First-principles data

We ran HSE06 on a (0 1 0)-oriented CaBiO2Cl surface (P2_1/m, no. 11) (10.2 Å film) and found that its average nearest-neighbor distance ⟨dNN⟩ is 2.261 angstrom, its film thickness (nucleus to nucleus) is 8.262 angstrom and its shortest nearest-neighbor distance is 2.041 angstrom.

We ran r2SCAN+D3(BJ) on a free-standing 2D crystal of PtSSe (P-3m1, no. 164) (2 layers) and found that its average nearest-neighbor distance ⟨dNN⟩ is 2.438 angstrom, its out-of-plane distance between the outermost atoms is 7.839 angstrom and its mean layer spacing is 5.279 angstrom.

We ran HSE06+D3 on a free-standing 2D crystal of stannic sulfide (SnS2) (R-3m, no. 166) (3 layers) and found that its average nearest-neighbor distance ⟨dNN⟩ is 2.558 angstrom, its out-of-plane distance between the outermost atoms is 15.19 angstrom and its mean layer spacing is 6.140 angstrom.

We ran r2SCAN on a (1 0 0)-oriented Ti2ZnAl3 surface (Cmmm, no. 65) (7.7 Å film) and found that its average nearest-neighbor distance ⟨dNN⟩ is 2.718 angstrom, its film thickness (nucleus to nucleus) is 5.811 angstrom and its shortest nearest-neighbor distance is 2.697 angstrom.

When a film with its surfaces parallel to the (100) planes of Sc3SiSe (about 15 Å thick (on the ordered crystal's own axes), with Ga for the outermost Sc) is calculated with PBEsol, the average nearest-neighbor distance ⟨dNN⟩ is 2.624 angstrom, the out-of-plane distance between the outermost atoms is 13.18 angstrom and the distance from a substituent to the closest unsubstituted atom of the slab is 2.431 angstrom.

When a (11-20)-oriented Hf4GeC2P surface (P-6m2, no. 187) (6.6 Å film) is calculated with r2SCAN, the average nearest-neighbor distance ⟨dNN⟩ is 2.264 angstrom, the film thickness (nucleus to nucleus) is 5.543 angstrom and the shortest nearest-neighbor distance is 2.132 angstrom.

We ran r2SCAN on a (1 0 0)-oriented Pb2CdSSe2 surface (Imm2, no. 44) (10.3 Å film) and found that its average nearest-neighbor distance ⟨dNN⟩ is 2.787 angstrom, its film thickness (nucleus to nucleus) is 8.527 angstrom and its shortest nearest-neighbor distance is 2.587 angstrom.

We ran HSE06 on a (1 0 0)-oriented Hg2Zn3S5 surface (Imm2, no. 44) (7.8 Å film) and found that its average nearest-neighbor distance ⟨dNN⟩ is 2.332 angstrom, its film thickness (nucleus to nucleus) is 6.502 angstrom and its shortest nearest-neighbor distance is 2.274 angstrom.

When the (100) surface of Zn5S2Te3 (I-4m2) (6.2 Å film) is calculated with HSE06, the average nearest-neighbor distance ⟨dNN⟩ is 2.460 angstrom and the shortest nearest-neighbor distance is 2.306 angstrom.

When a (1 0 1)-oriented surface of cupric sulfate (CuSO4) (P-42c, no. 112) (7.9 Å film) is calculated with PBEsol, the average nearest-neighbor distance ⟨dNN⟩ is 1.566 angstrom, the film thickness (nucleus to nucleus) is 6.218 angstrom and the shortest nearest-neighbor distance is 1.431 angstrom.

We ran r2SCAN on a (1 0 0)-oriented La5RuSe4 surface (I4/m, no. 87) (9.5 Å film) and found that its average nearest-neighbor distance ⟨dNN⟩ is 2.814 angstrom, its film thickness (nucleus to nucleus) is 8.715 angstrom and its shortest nearest-neighbor distance is 2.350 angstrom.

When a (0 0 1)-oriented surface of cobalt monoaluminide (CoAl) (P2_13, no. 198) (4.5 Å film) is calculated with PBEsol, the average nearest-neighbor distance ⟨dNN⟩ is 2.332 angstrom, the film thickness (nucleus to nucleus) is 3.137 angstrom and the shortest nearest-neighbor distance is 2.332 angstrom.

We ran r2SCAN on a (1 0 1)-oriented Nb2MoGa2 surface (P4/mbm, no. 127) (10.9 Å film) and found that its average nearest-neighbor distance ⟨dNN⟩ is 2.567 angstrom, its film thickness (nucleus to nucleus) is 10.29 angstrom and its shortest nearest-neighbor distance is 2.442 angstrom.

We ran HSE06 on a (0 1 0)-oriented BaCaO2 surface (Pnma, no. 62) (3.7 Å film) and found that its average nearest-neighbor distance ⟨dNN⟩ is 2.307 angstrom, its film thickness (nucleus to nucleus) is 2.976 angstrom and its shortest nearest-neighbor distance is 2.241 angstrom.

We ran HSE06 on a (11-20)-oriented HgZn2S2Se surface (P3m1, no. 156) (6.0 Å film) and found that its average nearest-neighbor distance ⟨dNN⟩ is 2.347 angstrom, its film thickness (nucleus to nucleus) is 4.499 angstrom and its shortest nearest-neighbor distance is 2.272 angstrom.

When the (100) surface of Hf2RuSi2 (P4/mbm) (15.6 Å film) is calculated with r2SCAN, the average nearest-neighbor distance ⟨dNN⟩ is 2.540 angstrom, the film thickness (nucleus to nucleus) is 14.63 angstrom and the shortest nearest-neighbor distance is 2.416 angstrom.

We ran r2SCAN on a (1 0 0)-oriented Pd4Au3Al surface (I4/mmm, no. 139) (10.2 Å film) and found that its average nearest-neighbor distance ⟨dNN⟩ is 2.665 angstrom, its film thickness (nucleus to nucleus) is 8.651 angstrom and its shortest nearest-neighbor distance is 2.575 angstrom.

When a (0 0 1)-oriented ScMn4P2 surface (P4_2/mnm, no. 136) (9.1 Å film) is calculated with r2SCAN (remark: doubtful), the average nearest-neighbor distance ⟨dNN⟩ is 2.269 angstrom, the film thickness (nucleus to nucleus) is 7.489 angstrom and the shortest nearest-neighbor distance is 2.111 angstrom.

We ran r2SCAN on a (1 0 0)-oriented Cu2GaAsSe4 surface (I-42m, no. 121) (11.4 Å film) and found that its average nearest-neighbor distance ⟨dNN⟩ is 2.361 angstrom, its film thickness (nucleus to nucleus) is 11.14 angstrom and its shortest nearest-neighbor distance is 2.278 angstrom.

When a (0 1 0)-oriented Ba6NO3F2 surface (C2/m, no. 12) (11.7 Å film) is calculated with r2SCAN, the average nearest-neighbor distance ⟨dNN⟩ is 2.605 angstrom, the film thickness (nucleus to nucleus) is 9.828 angstrom and the shortest nearest-neighbor distance is 2.461 angstrom.

When the (010) surface of CrAs2 (Cmc21) (17.0 Å film) is calculated with r2SCAN, the average nearest-neighbor distance ⟨dNN⟩ is 2.439 angstrom, the film thickness (nucleus to nucleus) is 16.18 angstrom and the shortest nearest-neighbor distance is 2.403 angstrom.

When a (10-10)-oriented IrGa2 surface (P-62m, no. 189) (18.4 Å film) is calculated with r2SCAN, the average nearest-neighbor distance ⟨dNN⟩ is 2.550 angstrom, the film thickness (nucleus to nucleus) is 16.82 angstrom and the shortest nearest-neighbor distance is 2.479 angstrom.

We ran r2SCAN on a (1 0 0)-oriented Au13Cu2 surface (P-1, no. 2) (9.9 Å film) and found that its average nearest-neighbor distance ⟨dNN⟩ is 2.742 angstrom, its film thickness (nucleus to nucleus) is 9.026 angstrom and its shortest nearest-neighbor distance is 2.672 angstrom.

When a free-standing 2D crystal of In3Se4 (R-3m, no. 166) (2 layers) is calculated with r2SCAN+D3(BJ), the average nearest-neighbor distance ⟨dNN⟩ is 2.724 angstrom, the out-of-plane distance between the outermost atoms is 22.58 angstrom and the mean layer spacing is 12.83 angstrom.